At the r2SCAN level, the point defect Bi(Te) in Zn3GeTe2F6 in C2 (25% Bi-doped) shows a calculated widest gap in the density of states around E_F of 1.533 eV and a calculated gap between the highest occupied and lowest unoccupied levels of 0.000 eV. According to r2SCAN+SOC, a neutral Zn interstitial in HgZn4STe4 in Cm (30-atom cell, from the pure elements) (remark: doubtful: it includes the strain energy of another functional's geometry) has a formation energy E_f of 1.53 eV. At the r2SCAN level, the point defect P(S) (site 2 of 3) in magnesium sulphide (MgS) in P63mc (1 of 24 replaced) shows a calculated widest gap in the density of states around E_F of 2.853 eV and a calculated gap between the highest occupied and lowest unoccupied levels of 0.000 eV. At the PBEsol level, the point defect Sn(Si) in diiron silicide (Fe2Si) in P-3m1 (1 of 12 replaced) shows an a-axis lattice constant of 3.912 Å, a c-axis lattice parameter of 4.819 Å, an average distance from the dopant site to its 8 nearest neighbors of 2.496 Å and a relative change in volume per atom of 2.438 %. According to BEEF-vdW, the point defect As(Se) in TaPtSe2Te2 in P-3m1 (1 of 8 replaced) has a mean density of states in a window of roughly ±0.4 eV centred on E_F of 0.428 states/eV per atom. At the r2SCAN level, the point defect Pb(Sn) in Sc3BSn in R-3m (1 of 7 replaced) shows an a-axis lattice constant of 6.579 Å, a c-axis lattice parameter of 8.054 Å, an average distance from the dopant site to its 12 nearest neighbors of 3.300 Å and a relative change in volume per atom of 0.220 %. At the PBEsol+DMFT level, Fe4CoAl in P4/mmm shows a max. long-lived d moment (PM state) of 2.319 Bohr magnetons and a maximum instantaneous local moment of a d shell of 2.630 Bohr magnetons. At the r2SCAN+D3(BJ) level, Cl substituting for S (next to 3 Hf) in HfSn2S2Se4 in P3m1 (1 in 8) shows a ΔE_sub of 0.12 eV. According to r2SCAN, the point defect Si(C) (next to 1 Nb and 5 Ti) in Ti3Nb2C4 in C2/m (1 of 12 replaced) has an a-axis lattice constant of 10.41 Å, a lattice parameter b of 3.153 Å, a c-axis lattice parameter of 7.603 Å, an average distance from the dopant site to its 6 nearest neighbors of 2.358 Å and a relative change in volume per atom of 3.968 %. According to MS-PBEl, the point defect V(Ir)^0 (site 2 of 4) in Y3ZrIr8 in Cm (36 atoms/cell) (remark: doubtful: the average over energy may be far from the value at the Fermi level itself, and can even change the other way) has a mean density of states in a window of roughly ±0.4 eV centred on E_F of 0.740 states/eV per atom. At the PBEsol level, BaAg4Zn4 in I4/m shows a calculated E_gap of 0.00 eV. At the r2SCAN level, CrAsTe in Pca21 shows a calculated E_gap of 0.75 eV. According to HSE06, Ir3Co11 in P-6m2 has a mean density of states in a window of roughly ±0.4 eV centred on E_F of 0.309 states/eV per atom, a spin polarisation in the vicinity of the Fermi level of -20.34 % and a largest local magnetic moment (spin contribution) of 2.317 Bohr magnetons. At the r2SCAN level, the point defect P(S) in Cu2InAlSSe3 in P1 (1 of 4 replaced) shows an a-axis lattice constant of 5.612 Å, a lattice parameter b of 5.617 Å, a c-axis lattice parameter of 6.886 Å, an average distance from the dopant site to its 4 nearest neighbors of 2.310 Å and a relative change in volume per atom of 0.199 %. According to PBEsol+DMFT, Rb2NbCl6 in Fm-3m has a max. long-lived d moment (PM state) of 0.914 Bohr magnetons and a maximum instantaneous local moment of a d shell of 1.593 Bohr magnetons. According to r2SCAN, Ag3BrI2 in Imm2 has a direction-averaged hole mass m_h (harmonic mean) of 0.553 m_0. At the WC level, MgVO3 in Cmcm shows a calculated gap between the highest occupied and lowest unoccupied levels of 1.045 eV. At the PET-OMat-S (machine-learned potential) level, TiCuGeSi in P4/nmm shows an elastic stiffness c44 of 90.78 GPa, a VRH Poisson's ratio of 0.251, a polycrystalline longitudinal sound velocity of 6.009 km/s, a polycrystalline transverse sound velocity of 3.466 km/s and a Debye temperature (elastic) of 471.0 K. According to r2SCAN, Y3Ni2AuIn3 in P31m has a mean density of states in a window of roughly ±0.4 eV centred on E_F of 0.568 states/eV per atom. At the SOGGA11-X level, Hf2ZrTiPt4S16 in C2/m shows a calculated E_gap of 3.00 eV. According to r2SCAN, Pb substituting for Ga in MgIr4Zn2Ga in P4/mmm (1 in 4) has a mean density of states in a window of roughly ±0.4 eV centred on E_F of 0.443 states/eV per atom. According to AM05, Ba2IrZnN in P4/mmm has a mean density of states in a window of roughly ±0.4 eV centred on E_F of 0.526 states/eV per atom. According to PET-OMat-S+D3(BJ) (machine-learned potential), the point defect H(i)^0 in Li2PdBr6 in P-31m (vs. pure elements, 27 atoms/cell) has a formation energy E_f of 0.13 eV. At the PBEsol level, Y2IrNi3Ga4 in C222 shows an a-axis lattice constant of 5.644 Å, a lattice parameter b of 5.659 Å and a c-axis lattice parameter of 10.06 Å.